Task: estimate the r2SCAN+U result for CdNi4Mn7F24 in P312.
Answer: maximum local magnetic moment 4.26 μ_B, saturation magnetisation μ_0M_s 0.70 T and E(lowest non-FM order) − E(FM) -24 meV per magnetic atom

Task: estimate the r2SCAN+rVV10 result for TlVF3 in P6_3/mmc.
Answer: maximum local magnetic moment 2.17 μ_B, saturation magnetisation μ_0M_s 0.00 T and E(lowest non-FM order) − E(FM) -104 meV per magnetic atom

Q: What does DFT-HSE06 give for Ca2MnTeO6 in P21/c?
A: The maximum local magnetic moment is 4.23 μ_B and the saturation magnetisation μ_0M_s is 0.00 T.

Task: estimate the r2SCAN+U result for Ra5Ni5F29 in P1 (remark: the magnetic order is undecided).
Answer: maximum local magnetic moment 0.86 μ_B, saturation magnetisation μ_0M_s 0.02 T and E(lowest non-FM order) − E(FM) 0.0 meV per magnetic atom

Task: estimate the DFT-r2SCAN result for Co9H in P-3m1.
Answer: maximum local magnetic moment 1.98 μ_B, saturation magnetisation μ_0M_s 0.00 T, abs((N_↑ − N_↓)/(N_↑ + N_↓)) at EF 0.0 % and E(lowest non-FM order) − E(FM) -10 meV per magnetic atom

Q: What does DFT-r2SCAN give for Li2MnSi in P4/nmm?
A: The maximum local magnetic moment is 3.72 μ_B, the saturation magnetisation μ_0M_s is 0.00 T and the E(lowest non-FM order) − E(FM) is -239.1 meV per magnetic atom.

Task: estimate the r2SCAN+rVV10 result for NiWN2 in P6_3/mmc.
Answer: maximum local magnetic moment 1.37 μ_B, saturation magnetisation μ_0M_s 0.00 T, abs((N_↑ − N_↓)/(N_↑ + N_↓)) at EF 0.0 % and E(lowest non-FM order) − E(FM) -97 meV per magnetic atom

Task: estimate the DFT-r2SCAN result for Li3MoO4(O2) in Cmc2_1.
Answer: maximum local magnetic moment 0.36 μ_B, saturation magnetisation μ_0M_s 0.00 T and E(lowest non-FM order) − E(FM) -1 meV per magnetic atom